DFT (r2SCAN) run on Ti3AuO (space group Cmcm) finished: interband ε2 at 0.5 eV = 70, interband ε2 at 0.75 eV = 49, interband ε2 at 1 eV = 37, interband ε2 at 1.25 eV = 31, interband ε2 at 1.5 eV = 31, interband ε2 at 2 eV = 25
r2SCAN+rVV10 run on PdN2Se (space group Cmcm) finished: interband ε2 at 3 eV = 2.8, interband ε2 at 5 eV = 4.2
DFT (r2SCAN) run on Hf3Ni2Si3 (space group Cmcm) finished: interband ε2 at 0.5 eV = 31, interband ε2 at 0.75 eV = 29, interband ε2 at 1 eV = 28, interband ε2 at 1.25 eV = 26, interband ε2 at 1.5 eV = 23, interband ε2 at 2 eV = 18
DFT (r2SCAN) run on Zr6Ga2B (space group P-62m) finished: interband ε2 at 3 eV = 14, interband ε2 at 5 eV = 10
DFT (r2SCAN) run on Hf4GeSiC2 (space group P-6m2) finished: interband ε2 at 0.5 eV = 41, interband ε2 at 0.75 eV = 26, interband ε2 at 1 eV = 18, interband ε2 at 1.25 eV = 17, interband ε2 at 1.5 eV = 16, interband ε2 at 2 eV = 19
DFT (r2SCAN) run on Zr5Pb3Te (space group P63/mcm) finished: interband ε2 at 3 eV = 17, interband ε2 at 5 eV = 11
DFT (r2SCAN) run on Zr3NiIr2InGa2 (space group Amm2) finished: interband ε2 at 3 eV = 18, interband ε2 at 5 eV = 13
DFT (r2SCAN) run on Zr2PdCu3In2 (space group P-4m2) finished: interband ε2 at 0.5 eV = 34, interband ε2 at 0.75 eV = 24, interband ε2 at 1 eV = 21, interband ε2 at 1.25 eV = 21, interband ε2 at 1.5 eV = 20, interband ε2 at 2 eV = 14